## tetragonal IrMo₄Al₅ (P4/mmm)
r²SCAN+rVV10 results
V/N: 14.9 Å^3/atom